We ran r2SCAN+rVV10 on Li6GeTe in I41/amd and found that its magnetic moment is 0.00 μ_B/atom.

When TiAl3MgNaSi2O12 in C2, monoclinic is calculated with r²SCAN, the magnetic moment is 0.00 μ_B/atom.

We ran r²SCAN on LuAuO<sub>2</sub> in R-3m, No. 166 and found that its magnetic moment is 0.00 μ_B/atom.

When LiB<sub>6</sub>C in Amm2, No. 38 is calculated with r²SCAN, the magnetic moment is 0.00 μ_B/atom.

We ran HSE06 on YCuOTe in P4/nmm, No. 129 and found that its magnetic moment is 0.00 μ_B/atom.

When Pt4Sn in P4/m is calculated with r²SCAN, the magnetic moment is 0.00 μ_B/atom.

We ran r²SCAN on ZrCrSi in P4/nmm, No. 129 and found that its magnetic moment is 0.00 μ_B/atom.

When LiCa<sub>6</sub>LaTi<sub>8</sub>O<sub>24</sub> in Pm, No. 6 is calculated with r²SCAN, the magnetic moment is 0.00 μ_B/atom.

When K<sub>2</sub>CuH<sub>3</sub> in P2<sub>1</sub>/c, No. 14 is calculated with r²SCAN, the magnetic moment is 0.00 μ_B/atom.

We ran r2SCAN+rVV10 on BaO2 in Pnma and found that its magnetic moment is 0.00 μ_B/atom.

When Sn2SeS in Pmc21 is calculated with optB86b-vdW, the magnetic moment is 0.00 μ_B/atom.

We ran r²SCAN on CeCdF<sub>6</sub> in R-3, No. 148 and found that its magnetic moment is 0.00 μ_B/atom.